First-principles data

[HSEsol] antifluorite Mg2Si: calculated smallest direct gap = 2.549 eV; vs measured: smallest direct gap = 2.1 eV (fluorite, Γ15 to Γ1 transition, from optical spectra)